Calculations on the etch step *CuCl + *Cl → CuCl2(g) (the Cu is an adatom, and takes Cl from the terrace) on Cu(100) with 5.9 Cl per nm² on its terrace (1.01 nm² cell) with r²SCAN+rVV10 yield a Cu-Cl separation at the saddle point (bond formed in the reaction) of 2.91 Å, a Cu–Cl separation at the saddle point (shortest of 4 bonds broken in the reaction) of 2.29 Å, a length of the longest of 4 scissile Cu-Cl bonds in the transition-state geometry of 3.01 Å and a lower bound on the barrier's imaginary frequency along the reaction coordinate at the transition state of 91 cm⁻¹.